Calculated properties

Within rev-vdW-DF2, Ni(CO)2 adsorbed on Si-terminated NiSi2(111) (remark: this method missed its lab check) is found to have a formation energy relative to Ni(s), CH4(g), H2O(g) and H2(g) of 2.98 eV.
Within HSE06, the F-for-O substitution in amorphous In-Ga oxide with 1 In to every 1 Ga (O site originally coordinated by Ga (1.84 Å) and two In (2.02, 2.21 Å), EF at the CBM, referenced to ½F2 and ½O2) (remark: a learned potential made the glass; not checked against measurements; one site in one model; in a larger cell the conduction band may take its electrons) is found to have an energy required to form the defect in charge state -1 of 0.33 eV.
Within r2SCAN+rVV10//rev-vdW-DF2, Rh(cyclo[CH2CHCHCHCHCH])(MeCp) adsorbed on Rh(211) (remark: the same calculation in rev-vdW-DF2 missed its lab check; a bond is so stretched that an adsorbate may be little more than its pieces; the slab's lower magnetic state isn't used) is found to have a formation energy (reference species: Rh(s), CH4(g), H2(g)) of 9.35 eV.
Within r2SCAN+rVV10//rev-vdW-DF2, SiF2I on Si-terminated hexagonal MoSi2(10-11) (remark: the same calculation in rev-vdW-DF2 missed its lab check) is found to have a formation energy relative to HF(g), SiH4(g), HI(g) and H2(g) of -4.41 eV.
Within optB88-vdW//rev-vdW-DF2, CH3C adsorbed on the Co(0001) surface (remark: the same calculation in rev-vdW-DF2 missed its lab check) is found to have a ΔEf [CH4(g)/H2(g) reference] of 1.34 eV.
a single Mo atom adsorbed on Mo(321) with 16.2 preadsorbed Si atoms per nm² (cell cross-section 1.11 nm^2) was studied in r2SCAN+rVV10//rev-vdW-DF2 (remark: the same calculation in rev-vdW-DF2 missed its lab check on clean surfaces; the surface itself rearranges; the layer rearranges into a higher form than its reference, and a lower one may exist), where its formation energy relative to the Mo bulk phase equals 0.10 eV and its adsorption energy difference from the bare surface (positive if weaker) equals -0.49 eV.
Cu(CH3C(O)CHC(CH2)O)(P(CH3)3) adsorbed on Cu(111) was studied in optB88-vdW//rev-vdW-DF2 (remark: the same calculation in rev-vdW-DF2 missed its lab check), where its reaction energy of formation from solid copper and the gases CH4, H2O, PH3 and H2 equals 5.40 eV.
Within HSE06, N occupying the oxygen site in a-InGaZnO4 (n-type limit (EF at the CBM), ½N2 and ½O2 reservoirs, O site with pre-defect bonds Zn–O 1.92, 1.95, 2.22 Å and In–O 2.09 Å) (remark: a learned potential made the glass; not checked against measurements, and a related check on crystals missed; one site in one model) is found to have an energy required to form the defect in charge state +1 of 5.67 eV and an energy required to form the defect in charge state -1 of 4.15 eV.
CH2NH2 adsorbed on the Ir(111) surface was studied in RPBE//rev-vdW-DF2 (remark: the same calculation in rev-vdW-DF2 missed its lab check), where its ΔEf (vs. CH4(g), NH3(g), H2(g)) equals 0.82 eV.
cyclo[CCCHCHCH] adsorbed on Ni/Si-terminated NiSi(111) precovered with 13.0 Si per nm² (cell cross-section 1.16 nm^2) was studied in optB88-vdW//rev-vdW-DF2 (remark: the same calculation in rev-vdW-DF2 missed its lab check on clean surfaces), where its ΔEf [CH4(g)/H2(g) reference] equals 5.37 eV.
SiIN(C(CH3)(NCH(CH3)2))(CH(CH3)2) adsorbed on Ni-terminated δ-Ni2Si(100) (axes b < a < c) was studied in rev-vdW-DF2 (remark: this method missed its lab check), where its E_form relative to CH4, NH3, SiH4, HI and H2 gases equals 2.83 eV.
Within GGA-PBEsol, the Al vacancy on fcc Al(110) (in a larger cell of 160 sites, ideal cut) (remark: not checked against measurements; this ideal face wouldn't be stable in equilibrium) is found to have an energy of formation relative to the bulk of 0.24 eV.